First-principles data

compound, symmetry, case, theory, remark, result
baddeleyite-type hafnium dioxide, -, "Li-for-Hf substitution, net magnetization 2 μB (q = +1), 1 μB (q = 0)", DD-r2SCAN, the same atoms are lower as another defect, transition level ε(0/1+) measured from the VBM 1.10 eV; transition level ε(0/1+) measured down from the CBM 5.48 eV
beta-Si3N4, P63/m, "Mn on Si's site, net spin 2 μB at charge +1 and 3 μB at charge 0", DD-r2SCAN, -, transition level ε(0/1+) measured from the VBM 0.86 eV; transition level ε(0/1+) measured down from the CBM 6.09 eV
tetragonal hafnium orthosilicate, No. 141, "Y-for-Hf substitution, most stable configuration of each charge state", DD-r2SCAN, not checked against measurements, transition level ε(1-/0) measured from the VBM 0.96 eV; linear pressure coefficient of ε(0/-1) − E_VBM -6 meV/GPa; rate of change with pressure of EC − ET for the (0/-1) level 30 meV/GPa
single N-for-S substitution at an inner site of unsupported monolayer TiS3, -, -, r2SCAN+rVV10 + spin-orbit coupling, such values missed their lab check, transition level ε(0/1+) measured from the VBM -0.35 eV; transition level ε(0/1+) measured down from the CBM 0.87 eV; position of the +1/0 defect transition level relative to E_vac -5.93 eV; transition level ε(1-/0) measured from the VBM 0.46 eV; transition level ε(1-/0) measured down from the CBM 0.05 eV; position of the 0/-1 defect transition level relative to E_vac -5.12 eV
aluminum arsenide, -, Cl interstitial defect, G0W0 from r2SCAN + r2SCAN relaxation energies, a lower state may be missing; not converged with the cell's size; not checked against measurements, transition level ε(1-/1+) measured from the VBM 1.19 eV
indium atom replacing molybdenum in a free-standing 2H-MoS2 monolayer, -, -, rev-vdW-DF2, such values missed their lab check, transition level ε(2-/1-) measured from the VBM 1.93 eV; transition level ε(2-/1-) measured down from the CBM -0.20 eV; position of the -1/-2 defect transition level relative to E_vac -4.23 eV
magnesia, -, B-for-O substitution, r2SCAN with HSE06 band edges, an unsure finite-size correction; the host's gap may be too narrow, transition level ε(4+/5+) measured from the VBM 1.14 eV; transition level ε(4+/5+) measured down from the CBM 5.40 eV; transition level ε(3+/4+) measured from the VBM 1.63 eV; transition level ε(3+/4+) measured down from the CBM 4.91 eV; transition level ε(0/3+) measured from the VBM 3.35 eV; transition level ε(0/3+) measured down from the CBM 3.19 eV
hexagonal boron nitride, -, Na-for-B substitution, G0W0 from r2SCAN + r2SCAN+rVV10 relaxation energies, the host's gap may be too narrow; not converged with the cell's size; not checked against measurements, transition level ε(2-/1-) measured from the VBM 3.95 eV